Simulation summary

According to r2SCAN with spin–orbit coupling, holes in Mg2TiSnO6 in R3 has a S at carrier concentration 1e+18 cm⁻³ and T = 300 K of 811 uV/K, a S at carrier concentration 1e+19 cm⁻³ and T = 300 K of 613 uV/K, a S at carrier concentration 1e+20 cm⁻³ and T = 300 K of 415 uV/K and a S at carrier concentration 1e+21 cm⁻³ and T = 300 K of 222 uV/K. According to HSE06 with spin–orbit coupling, electrons in Lu2O3 in R-3c has a S at carrier concentration 1e+18 cm⁻³ and T = 300 K of -375 uV/K, a S at carrier concentration 1e+19 cm⁻³ and T = 300 K of -187 uV/K and a S at carrier concentration 1e+20 cm⁻³ and T = 300 K of -56 uV/K. At the r2SCAN with spin–orbit coupling level, electrons in the conduction band of vacancy-ordered double perovskite Cs2PdI6 (remark: The undoped crystal's own electrons and holes change the coefficient by 10 μV/K or more up to 10¹⁹ per cm³ at 300 K, up to 10²⁰ at 600 K and up to 10²⁰ at 900 K, and the second set's often at heavier doping and lower temperature too. Those values hang on the gap, and on giving electrons and holes the same relaxation time. r2SCAN usually makes a gap too narrow. HSE06 gives these bands a gap of 0.40 eV) shows a S at carrier concentration 1e+18 cm⁻³ and T = 300 K of -91 uV/K, a S at carrier concentration 1e+19 cm⁻³ and T = 300 K of -123 uV/K, a S at carrier concentration 1e+20 cm⁻³ and T = 300 K of -107 uV/K and a S at carrier concentration 1e+21 cm⁻³ and T = 300 K of -23 uV/K. According to r2SCAN with spin–orbit coupling, electrons in the conduction band of Ca3Ni7B2 in R-3m (remark: The undoped crystal's own electrons and holes change the coefficient by 10 μV/K or more up to 10²¹ per cm³ at 300 K, up to 10²¹ at 600 K and up to 10²¹ at 900 K, and the second set's often at heavier doping and lower temperature too. Those values hang on the overlap, and on giving electrons and holes the same relaxation time. r2SCAN can close a real gap. HSE06 gives these bands no gap) has a S at carrier concentration 1e+18 cm⁻³ and T = 300 K of -20 uV/K, a S at carrier concentration 1e+19 cm⁻³ and T = 300 K of -20 uV/K, a S at carrier concentration 1e+20 cm⁻³ and T = 300 K of -21 uV/K and a S at carrier concentration 1e+21 cm⁻³ and T = 300 K of -27 uV/K. At the HSE06 with spin–orbit coupling level, electrons in the conduction band of Cd2OS in Cm shows a S at carrier concentration 1e+18 cm⁻³ and T = 300 K of -256 uV/K, a S at carrier concentration 1e+19 cm⁻³ and T = 300 K of -96 uV/K and a S at carrier concentration 1e+20 cm⁻³ and T = 300 K of -26 uV/K. At the r2SCAN with spin–orbit coupling level, electrons in C4H14Li2O12P4 in C2/c shows a S at carrier concentration 1e+18 cm⁻³ and T = 300 K of -452 uV/K, a S at carrier concentration 1e+19 cm⁻³ and T = 300 K of -259 uV/K, a S at carrier concentration 1e+20 cm⁻³ and T = 300 K of -96 uV/K and a S at carrier concentration 1e+21 cm⁻³ and T = 300 K of -20 uV/K. According to r2SCAN with spin–orbit coupling, free holes in CdZn2S3 in Cc has a S at carrier concentration 1e+18 cm⁻³ and T = 300 K of 590 uV/K, a S at carrier concentration 1e+19 cm⁻³ and T = 300 K of 393 uV/K, a S at carrier concentration 1e+20 cm⁻³ and T = 300 K of 210 uV/K and a S at carrier concentration 1e+21 cm⁻³ and T = 300 K of 70 uV/K. According to r2SCAN with spin–orbit coupling, free holes in chalcopyrite CuAlS2 has a S at carrier concentration 1e+18 cm⁻³ and T = 300 K of 564 uV/K, a S at carrier concentration 1e+19 cm⁻³ and T = 300 K of 370 uV/K, a S at carrier concentration 1e+20 cm⁻³ and T = 300 K of 201 uV/K and a S at carrier concentration 1e+21 cm⁻³ and T = 300 K of 98 uV/K. According to r2SCAN with spin–orbit coupling, electrons in the conduction band of SrB2O4 in Pbcn has a S at carrier concentration 1e+18 cm⁻³ and T = 300 K of -412 uV/K, a S at carrier concentration 1e+19 cm⁻³ and T = 300 K of -221 uV/K and a S at carrier concentration 1e+20 cm⁻³ and T = 300 K of -76 uV/K. According to r2SCAN with spin–orbit coupling, free holes in Sr2ZnBiP in P21/m (remark: The undoped crystal's own electrons and holes change the coefficient by 10 μV/K or more up to 10¹⁸ per cm³ at 600 K and up to 10¹⁹ at 900 K, and the second set's often at heavier doping and lower temperature too. Those values hang on the gap, and on giving electrons and holes the same relaxation time. r2SCAN usually makes a gap too narrow. HSE06 gives these bands a gap of 0.68 eV) has a S at carrier concentration 1e+18 cm⁻³ and T = 300 K of 314 uV/K, a S at carrier concentration 1e+19 cm⁻³ and T = 300 K of 142 uV/K and a S at carrier concentration 1e+20 cm⁻³ and T = 300 K of 46 uV/K. According to r2SCAN with spin–orbit coupling, free holes in Ga2TeS2 in I41md has a S at carrier concentration 1e+18 cm⁻³ and T = 300 K of 572 uV/K, a S at carrier concentration 1e+19 cm⁻³ and T = 300 K of 382 uV/K, a S at carrier concentration 1e+20 cm⁻³ and T = 300 K of 237 uV/K and a S at carrier concentration 1e+21 cm⁻³ and T = 300 K of 126 uV/K. At the r2SCAN with spin–orbit coupling level, free holes in PtGeSe in Pca21 (remark: The undoped crystal's own electrons and holes change the coefficient by 10 μV/K or more up to 10¹⁸ per cm³ at 600 K and up to 10¹⁹ at 900 K, and the second set's often at heavier doping and lower temperature too. Those values, of which some even have their sign reversed, hang on the gap, and on giving electrons and holes the same relaxation time. r2SCAN usually makes a gap too narrow. HSE06 gives these bands a gap of 0.86 eV) shows a S at carrier concentration 1e+18 cm⁻³ and T = 300 K of 496 uV/K, a S at carrier concentration 1e+19 cm⁻³ and T = 300 K of 310 uV/K, a S at carrier concentration 1e+20 cm⁻³ and T = 300 K of 171 uV/K and a S at carrier concentration 1e+21 cm⁻³ and T = 300 K of 56 uV/K. At the r2SCAN with spin–orbit coupling level, electrons in the conduction band of CaBi2O4 in Imma shows a S at carrier concentration 1e+18 cm⁻³ and T = 300 K of -547 uV/K, a S at carrier concentration 1e+19 cm⁻³ and T = 300 K of -352 uV/K, a S at carrier concentration 1e+20 cm⁻³ and T = 300 K of -177 uV/K and a S at carrier concentration 1e+21 cm⁻³ and T = 300 K of -56 uV/K. At the HSE06 with spin–orbit coupling level, electrons in the conduction band of AgZn2AlSe4 in I-42m shows a S at carrier concentration 1e+18 cm⁻³ and T = 300 K of -254 uV/K, a S at carrier concentration 1e+19 cm⁻³ and T = 300 K of -93 uV/K and a S at carrier concentration 1e+20 cm⁻³ and T = 300 K of -24 uV/K. According to r2SCAN with spin–orbit coupling, holes in HgTe in P3221 (remark: The undoped crystal's own electrons and holes change the coefficient by 10 μV/K or more up to 10¹⁸ per cm³ at 600 K and up to 10¹⁹ at 900 K, and the second set's often at heavier doping and lower temperature too. Those values, of which some even have their sign reversed, hang on the gap, and on giving electrons and holes the same relaxation time. r2SCAN usually makes a gap too narrow. HSE06 gives these bands a gap of 0.89 eV) has a S at carrier concentration 1e+18 cm⁻³ and T = 300 K of 550 uV/K, a S at carrier concentration 1e+19 cm⁻³ and T = 300 K of 352 uV/K, a S at carrier concentration 1e+20 cm⁻³ and T = 300 K of 161 uV/K and a S at carrier concentration 1e+21 cm⁻³ and T = 300 K of 48 uV/K. At the r2SCAN with spin–orbit coupling level, free holes in Ba4OCl6 in P63mc (remark: The holes are so heavy that they may hop rather than move in bands, which the calculation assumes) shows a S at carrier concentration 1e+18 cm⁻³ and T = 300 K of 751 uV/K, a S at carrier concentration 1e+19 cm⁻³ and T = 300 K of 552 uV/K, a S at carrier concentration 1e+20 cm⁻³ and T = 300 K of 354 uV/K and a S at carrier concentration 1e+21 cm⁻³ and T = 300 K of 161 uV/K. At the r2SCAN with spin–orbit coupling level, electrons in the conduction band of Zn3In2S6 in P3m1 (remark: The undoped crystal's own electrons and holes change the coefficient by 10 μV/K or more up to 10¹⁸ per cm³ at 600 K and up to 10¹⁹ at 900 K, and the second set's often at heavier doping and lower temperature too. Those values hang on the gap, and on giving electrons and holes the same relaxation time. r2SCAN usually makes a gap too narrow. HSE06 gives these bands a gap of 0.74 eV) shows a S at carrier concentration 1e+18 cm⁻³ and T = 300 K of -278 uV/K, a S at carrier concentration 1e+19 cm⁻³ and T = 300 K of -115 uV/K and a S at carrier concentration 1e+20 cm⁻³ and T = 300 K of -31 uV/K. At the HSE06 with spin–orbit coupling level, free holes in SrCF in C2/m (remark: The holes are so heavy that they may hop rather than move in bands, which the calculation assumes) shows a S at carrier concentration 1e+18 cm⁻³ and T = 300 K of 809 uV/K, a S at carrier concentration 1e+19 cm⁻³ and T = 300 K of 610 uV/K, a S at carrier concentration 1e+20 cm⁻³ and T = 300 K of 412 uV/K and a S at carrier concentration 1e+21 cm⁻³ and T = 300 K of 216 uV/K. At the r2SCAN with spin–orbit coupling level, free holes in DyTiO3Cl in C2/m shows a S at carrier concentration 1e+18 cm⁻³ and T = 300 K of 742 uV/K, a S at carrier concentration 1e+19 cm⁻³ and T = 300 K of 544 uV/K, a S at carrier concentration 1e+20 cm⁻³ and T = 300 K of 346 uV/K and a S at carrier concentration 1e+21 cm⁻³ and T = 300 K of 152 uV/K. According to HSE06 with spin–orbit coupling, holes in Ba2CaBi2 in Cmc21 has a S at carrier concentration 1e+18 cm⁻³ and T = 300 K of 460 uV/K, a S at carrier concentration 1e+19 cm⁻³ and T = 300 K of 268 uV/K, a S at carrier concentration 1e+20 cm⁻³ and T = 300 K of 113 uV/K and a S at carrier concentration 1e+21 cm⁻³ and T = 300 K of 30 uV/K. According to HSE06 with spin–orbit coupling, electrons in the conduction band of SiP2O7 in P63/m has a S at carrier concentration 1e+18 cm⁻³ and T = 300 K of -409 uV/K, a S at carrier concentration 1e+19 cm⁻³ and T = 300 K of -218 uV/K and a S at carrier concentration 1e+20 cm⁻³ and T = 300 K of -69 uV/K. According to HSE06 with spin–orbit coupling, free holes in CdSe in R3m has a S at carrier concentration 1e+18 cm⁻³ and T = 300 K of 506 uV/K, a S at carrier concentration 1e+19 cm⁻³ and T = 300 K of 311 uV/K, a S at carrier concentration 1e+20 cm⁻³ and T = 300 K of 135 uV/K and a S at carrier concentration 1e+21 cm⁻³ and T = 300 K of 37 uV/K. At the HSE06 with spin–orbit coupling level, free holes in Pb3TiO5 in P21 shows a S at carrier concentration 1e+18 cm⁻³ and T = 300 K of 530 uV/K, a S at carrier concentration 1e+19 cm⁻³ and T = 300 K of 333 uV/K, a S at carrier concentration 1e+20 cm⁻³ and T = 300 K of 153 uV/K and a S at carrier concentration 1e+21 cm⁻³ and T = 300 K of 44 uV/K. At the HSE06 with spin–orbit coupling level, free holes in Sr4Bi2O in I4/mmm shows a S at carrier concentration 1e+18 cm⁻³ and T = 300 K of 368 uV/K, a S at carrier concentration 1e+19 cm⁻³ and T = 300 K of 196 uV/K and a S at carrier concentration 1e+20 cm⁻³ and T = 300 K of 78 uV/K.